DFT results

| Formula | Symmetry | Functional | Result |
|---|---|---|---|
| NdNiC2 | Amm2 | DFT-r2SCAN | plasma frequency 3.16 eV; rms Fermi velocity 3.60 ×10⁵ m/s; resistivity times mean free path 19.0 ×10⁻¹⁶ Ω m²; lowest plasma frequency 2.31 eV; highest plasma frequency 4.17 eV; resistivity times mean free path along best axis 11.1 ×10⁻¹⁶ Ω m² |
| Ni3Rh | C2/m | DFT-r2SCAN | mean Bader charge (Ni) 0.09 e; mean Bader charge (Rh) -0.28 e |
| Sr3Ag4In7 | C2/m | DFT-r2SCAN | mean Bader basin volume (Sr) 20.3 Å³; mean Bader basin volume (Ag) 26.2 Å³; mean Bader basin volume (In) 27.2 Å³ |
| Cu5Co19O32 | Cm | r2SCAN+U | electron density of states mass 6.0 m_e; effective density of conduction states at 300 K 3.7e+20 per cm³; distance to the next conduction band of its spin 0.01 eV; hole mass 17 m_e; hole density of states mass 6.3 m_e; effective density of valence states at 300 K 3.9e+20 per cm³ |